r2SCAN-L run on InCu2RhSc4 in R-3m finished: density of states within about 0.2 eV of the Fermi energy = 0.660 states/eV per atom
rVV10 run on Fe in Fm-3m finished: density of states within about 0.2 eV of the Fermi energy = 1.470 states/eV per atom, ⟨v_F⟩ = 3.738 10⁵ m/s, spin polarization P close to the Fermi level = 10.51 %, largest on-site spin moment = 0.974 Bohr magnetons; vs lab value: Fe (γ (fcc), Fm-3m): ordered moment 0.7 μB (for Fe, approximate, metastable γ-Fe at low temperature)
LDA run on SnNiCo2 in P4/mmm (remark: doubtful: it relaxed to a cell whose proportions differ from the given one's by over 8%) finished: density of states within about 0.2 eV of the Fermi energy = 1.384 states/eV per atom, ⟨v_F⟩ = 1.587 10⁵ m/s, spin polarization P close to the Fermi level = -56.73 %, largest on-site spin moment = 0.872 Bohr magnetons
r2SCAN+rVV10 run on Cu2AuS2 in I4/mmm finished: density of states within about 0.2 eV of the Fermi energy = 0.193 states/eV per atom
HISS run on L12 GaFe3 in Pm-3m, +0.75% uniaxial strain along [111] (remark: doubtful: the cells may be in different spin or electronic states, so their differences needn't come from the stated change) finished: density of states within about 0.2 eV of the Fermi energy = 0.363 states/eV per atom, spin polarization P close to the Fermi level = -34.97 %, largest on-site spin moment = 2.926 Bohr magnetons; vs lab value: unstrained GaFe3 (Fm-3m): ordered moment 2.18 μB (for Fe, 298 K, site D)
BEEF-vdW run on SnHg4Se2Te3 in R3m finished: density of states within about 0.2 eV of the Fermi energy = 0.301 states/eV per atom
PBEsol run on WInO4 in Cmmm, -1% uniaxial strain along [010] finished: density of states within about 0.2 eV of the Fermi energy = 0.213 states/eV per atom, total energy per atom referenced to zero strain = 1.112 meV per atom, axial stress under uniaxial loading (tensile positive) = -2.715 GPa
HSE06 run on MgAuSn2 in Cmcm finished: density of states within about 0.2 eV of the Fermi energy = 0.321 states/eV per atom
PBEsol run on BiPu4P3 in Pm-3m finished: density of states within about 0.2 eV of the Fermi energy = 3.632 states/eV per atom, spin polarization P close to the Fermi level = 98.24 %, G_H = 46.97 GPa, Hill Young's modulus E_H = 118.2 GPa, elastic stiffness constant C11 = 223.2 GPa, elastic stiffness constant C12 = 10.53 GPa
r2SCAN run on LiS8 in Cm, at 3 GPa finished: density of states within about 0.2 eV of the Fermi energy = 0.191 states/eV per atom
HSE06 run on Al3Cu2 in P-3m1, +0.8% uniaxial strain along [1-100] finished: density of states within about 0.2 eV of the Fermi energy = 0.185 states/eV per atom
HSE06 run on Al4ZrNb in F-43m finished: density of states within about 0.2 eV of the Fermi energy = 0.281 states/eV per atom
M11-L run on PtAg3 in Pm-3m, at 12 GPa (remark: doubtful: the k-mesh, or the interpolation on it, may be too coarse) finished: density of states within about 0.2 eV of the Fermi energy = 0.224 states/eV per atom, ⟨v_F⟩ = 10.54 10⁵ m/s
r2SCAN run on Ru3ZnSi2 in P4/mmm finished: density of states within about 0.2 eV of the Fermi energy = 0.601 states/eV per atom
r2SCAN run on ZnNi2Ti3 in P4/mmm, +2.25% shear strain between [001] and [110] finished: density of states within about 0.2 eV of the Fermi energy = 1.250 states/eV per atom, total energy per atom referenced to zero strain = 1.204 meV per atom, shear component of the stress tensor = 1.217 GPa
r2SCAN run on Au4Pd3Hf2 in C2/m, +2.4% uniaxial strain along [010], other dimensions held finished: density of states within about 0.2 eV of the Fermi energy = 0.322 states/eV per atom, total energy per atom referenced to zero strain = 6.806 meV per atom, axial stress under uniaxial loading (tensile positive) = 5.178 GPa
r2SCAN run on LaAsSb in P4/nmm (remark: doubtful) finished: density of states within about 0.2 eV of the Fermi energy = 0.827 states/eV per atom
r2SCAN+D3(BJ) run on TaSe2 in R-3m, -1.6% biaxial strain in the (0001) plane finished: density of states within about 0.2 eV of the Fermi energy = 0.492 states/eV per atom, ⟨v_F⟩ = 5.414 10⁵ m/s, total energy per atom referenced to zero strain = 5.989 meV per atom, average in-plane normal stress (+ tensile, − compressive) = -2.725 GPa
r2SCAN run on BiGd2O2 in I4/mmm, +3% shear strain between [001] and [100] finished: density of states within about 0.2 eV of the Fermi energy = 0.127 states/eV per atom, spin polarization P close to the Fermi level = -3.22 %, largest on-site spin moment = 6.913 Bohr magnetons, total energy per atom referenced to zero strain = 1.397 meV per atom, shear component of the stress tensor = 0.716 GPa
optB88-vdW run on Pt in Im-3m finished: density of states within about 0.2 eV of the Fermi energy = 1.023 states/eV per atom, ⟨v_F⟩ = 6.480 10⁵ m/s
r2SCAN run on AlRu5Nb2 in Pmmm finished: density of states within about 0.2 eV of the Fermi energy = 0.845 states/eV per atom
LAK run on Ta2HfSi2 in P4/mbm finished: density of states within about 0.2 eV of the Fermi energy = 0.189 states/eV per atom
mBEEF run on Ga2Ru3Mo3 in R3m, +3% biaxial strain in the (0001) plane finished: density of states within about 0.2 eV of the Fermi energy = 0.289 states/eV per atom
r2SCAN run on AuZn2Pb in P4/mmm, on the lattice of AuZn2Ga finished: density of states within about 0.2 eV of the Fermi energy = 0.286 states/eV per atom, ⟨v_F⟩ = 10.95 10⁵ m/s